crystal	symmetry	expt.	method	remark	CBM effective mass [m₀]
Ba<sub>2</sub>SrAl<sub>2</sub>O<sub>6</sub>	C2/m, monoclinic	-	r2SCAN meta-GGA	-	0.45
HfSi4C5	P3m1	-	r2SCAN meta-GGA	-	0.97
MgZnGe<sub>2</sub>O<sub>6</sub>	C2/c, monoclinic	-	r2SCAN meta-GGA	-	0.33
CsZnAs	P6<sub>3</sub>/mmc, hexagonal	-	DFT-LDA	-	0.30
Cs<sub>2</sub>BaCaZnSe<sub>4</sub>	Cm, monoclinic	-	AM05	-	0.30
BeCd3TeS3	R3m	-	PBEsol+D3(BJ)	-	0.14
MgZnZrTiN<sub>4</sub>	P2/m, monoclinic	-	TASK	doubtful	0.54
KSr<sub>2</sub>NSe	P4/mmm, tetragonal	-	LMBJ	doubtful: the gap is so narrow that the bands may be inverted	0.30
YSc<sub>2</sub>In<sub>3</sub>TeS<sub>5</sub>	Cm, monoclinic	-	HSE06 hybrid DFT	-	0.69
CdGa2GeAs4	I-42m	-	r2SCAN meta-GGA	-	0.03
CsH<sub>2</sub>PO<sub>3</sub>S	Cm, monoclinic	-	r2SCAN meta-GGA	-	0.43
Ga3Al2BN6	P3m1	-	HISS	-	0.36
rock-salt SrO	-	electron mass = 0.77 m_e (polaron, Hall mobility)	r2SCAN meta-GGA	-	0.51
Li<sub>2</sub>HgGeTe<sub>4</sub>	I-42m, tetragonal	-	r2SCAN meta-GGA	doubtful	0.12
SnHgSe2	R3m	-	r²SCAN+rVV10	doubtful	0.64
defect chalcopyrite HgAl<sub>2</sub>Te<sub>4</sub>	-	-	GLLB-SC	-	0.29
BeZn<sub>4</sub>S<sub>3</sub>Te<sub>2</sub>	R3m, rhombohedral	-	DFT (PBEsol)	-	0.15
Bi3SbSe2Te4	R3m	-	DFT-LDA	-	0.13
FrCdCl<sub>3</sub>	Pm-3m, cubic	-	SG4	-	0.24
CaS<sub>3</sub>	P-42<sub>1</sub>m, tetragonal	-	r2SCAN meta-GGA	-	0.62
Ba4P2ClBr	P2/m	-	DFT-LDA	doubtful	0.47
CdZn4SSe4	R3m	-	GAM	-	0.10
Sr<sub>2</sub>RuInO<sub>6</sub>	Fm-3m, cubic	-	HSE06 hybrid DFT	not the ground state	1.59
Mg2ZrS3O	Cm	-	r2SCAN meta-GGA	doubtful	2.47
SrZn<sub>2</sub>O<sub>3</sub>	Immm, orthorhombic	-	DFT (PBEsol)	-	0.26
ZrSnS2Se2	P-3m1	-	BEEF-vdW	doubtful: the gap is so narrow that the bands may be inverted	0.51
Al<sub>6</sub>P<sub>5</sub>As	C222, orthorhombic	-	LAK	-	0.34
TiSn<sub>2</sub>S<sub>6</sub>	C2/m, monoclinic	-	HSE06+D3(BJ)	doubtful	0.75
CaAsO<sub>2</sub>Cl	P2<sub>1</sub>/m, monoclinic	-	PBEsol+D3(BJ)	-	0.72
In<sub>2</sub>GaAlSb<sub>4</sub>	R3m, rhombohedral	-	AK13	-	0.05
AgRb<sub>2</sub>GaF<sub>6</sub>	P-3m1, trigonal	-	r2SCAN meta-GGA	-	0.63
Mg<sub>2</sub>InSbO<sub>6</sub>	R3, rhombohedral	-	SCAN	-	0.32